Formula, Symmetry, Theory, Remark, Energy of mixing from MgCdIn4S8 and MgCdAl4S8 in the F-43m structure [meV/atom]
MgCdAl₂In₂S₈, No. 44, WC, doubtful: it includes the strain energy of another functional's geometry, 13.17